At the PBEsol on rescaled r²SCAN geometries level, interstitial Cl in IrSi (iridium monosilicide) in Pnma (another low site, Cl next to 2 Si and 3 Ir, host Si displaced off the lattice sites, 0.74 Å from the nearest ideal Si site) (remark: not checked against measurements; the small cell strains the interstitial, raising its energy) shows a relative energy (above r2SCAN's most stable site, which has Cl next to 1 Si and 3 Ir, host Si displaced off the lattice sites; without zero-point energy) of -0.11 eV. According to DFT (r2SCAN), interstitial I in TaN (tantalum nitride) in P-62m (another low site, I takes a site of N and pushes that atom out, I next to 5 Ta and 5 N, host Ta/N displaced off the lattice sites, 0.41 Å from the nearest ideal N site) (remark: not checked against measurements; the small cell strains the interstitial, raising its energy) has a relative energy (above r2SCAN's most stable site, which has I next to 5 Ta and 5 N, host Ta/N displaced off the lattice sites; without zero-point energy) of 0.03 eV. At the RPBE on rescaled r²SCAN geometries level, interstitial He in Ta2N (ditantalum nitride) in P-31m (another low site, He next to 4 Ta and 3 N, 1.44 Å from the nearest ideal Ta site) (remark: not checked against measurements) shows a relative energy (above r2SCAN's most stable site, which has He next to 3 Ta and 3 N; without zero-point energy) of 0.20 eV. According to RPBE on rescaled r²SCAN geometries, interstitial I in Ni3Al (trinickel aluminide) in Pm-3m (another low site, I takes a site of Al and pushes that atom out, I next to 12 Ni, one Al atom moved from its own site to a site of Ni, host Ni displaced off the lattice sites, 0.04 Å from the nearest ideal Al site) (remark: not checked against measurements; run without spin, though r2SCAN would give the crystal moments; the lowest interstitial has a host atom off its site, which may take a high barrier to reach; the small cell strains the interstitial, raising its energy) has a relative energy (above r2SCAN's most stable site, which has I next to 12 Ni, one Al atom moved from its own site to a site of Ni, host Ni displaced off the lattice sites; without zero-point energy) of 0.05 eV.